GeSi$_9$Sn$_2$ [P3m1, trigonal], +2.4% [0001] uniaxial strain
functional: PBEsol
remark: without LO-TO splitting
ω$_{max}$(Γ): 465 cm-1

TaOsP [P-62m]
functional: r2SCAN
electronic DOS in a window of about ±0.2 eV centered on the Fermi energy: 0.734 states/eV per atom